DFT results

When Au on Ru's site in amorphous Ru50Ta50 (mean over sites) is calculated with DFT (r2SCAN) (remark: a learned potential made the glass), the net Bader charge of Au is -1.15 e, the Au Bader volume is 19.0 Å^3, the local moment on the Au atom is 0.0 μ_B and the nearest-neighbor distance of Au is 2.63 Å.

When gold diffusion by exchange with a vacancy in tantalum heminitride (space group P-31m, no. 162) (occupying the Ta lattice site, associated with a missing Ta atom) is calculated with DFT (r2SCAN), the QTAIM charge of Au in the ground-state configuration is -0.63 e, the magnetic moment of Au in the lowest-energy state is 0.0 μ_B, the ground-state relaxation volume is -1.3 Å^3, the shortest Au-N distance in the lowest-energy state is 2.40 Å and the shortest Au-Ta distance in the lowest-energy state is 2.73 Å.

We ran DFT (r2SCAN) on gold diffusion by exchange with a vacancy in tungsten silicide (space group I4/mmm, no. 139) (occupying the Si lattice site, associated with a missing Si atom) and found that its QTAIM charge of Au in the ground-state configuration is -0.90 e, its magnetic moment of Au in the lowest-energy state is 0.0 μ_B, its ground-state relaxation volume is 5.5 Å^3, its shortest Au-Si distance in the lowest-energy state is 2.51 Å and its shortest Au-W distance in the lowest-energy state is 2.66 Å.

We ran r2SCAN+rVV10 on a single Au adatom on suspended single-layer 1H-MoS2 containing one S vacancy in its upper face, at 6% biaxial tension (adsorption geometry, approach from the underside) and found that its net Bader charge of Au is 0.06 e, its m_Hirshfeld(Au) is 0.03 μ_B, its total magnetic moment is 1 μ_B and its nearest-neighbour Au–S distance is 2.25 Å.

We ran DFT (r2SCAN) on a gold dopant on a titanium site (Au(Ti)) in AlTiN2 (space group I4_1/amd, no. 141) (atomically ordered alloy) and found that its Au Bader charge is 0.33 e, its atomic magnetic moment of gold is 0.0 μ_B, its defect relaxation volume is 9.4 Å^3, its shortest Au-N interatomic distance is 2.18 Å, its shortest Au-Ti interatomic distance is 2.80 Å and its shortest Au-Al interatomic distance is 2.81 Å.

When an added Au atom in a-W2C (largest interstitial voids as initial sites, relaxed, arithmetic mean over sites) is calculated with DFT (r2SCAN) (remark: a learned potential made the glass), the Au Bader charge in the transition state for the lowest-barrier migration hop is -0.49 e, the Bader volume of Au at the saddle point of the lowest-barrier hop is 17.8 Å^3, the magnetic moment on Au at the transition state for the lowest-energy-barrier hop is 0.0 μ_B and the nearest-neighbour distance of Au at the saddle point of the lowest-barrier hop is 2.22 Å.

We ran DFT (r2SCAN) on an added Au atom in a-Zr61Ni39 (largest interstitial voids as initial sites, relaxed, arithmetic mean over sites) (remark: a learned potential made the glass) and found that its QTAIM charge of Au at the equilibrium position is -1.71 e, its Au Bader volume at the local minimum is 25.7 Å^3, its magnetic moment of Au at rest is 0.0 μ_B and its minimum interatomic distance to Au at its resting site is 2.66 Å.

We ran DFT (r2SCAN) on an Au-on-N substitution in Mo₂N (dimolybdenum nitride) (space group I4₁/amd) and found that its Au Bader charge is -1.11 e, its atomic magnetic moment of gold is 0.0 μ_B, its defect relaxation volume is 20.7 Å^3, its shortest Au-Mo interatomic distance is 2.39 Å and its shortest Au-N interatomic distance is 2.86 Å.